Simulation summary

| Compound | Symmetry | Case | Method | Result |
|---|---|---|---|---|
| InAl3La4O12 | P-1 | - | r²SCANh | computed band gap 5.6 eV |
| C10H4F3NO2S | P21/c | at 8 GPa | DD-r²SCANH | computed smallest direct gap 4.721 eV |
| SrAlGeH | P3m1 | - | r²SCAN | computed smallest direct gap 1.577 eV |
| Heusler TiRu2Al | Fm-3m | - | HSE06 | formation energy -1.0 eV/atom |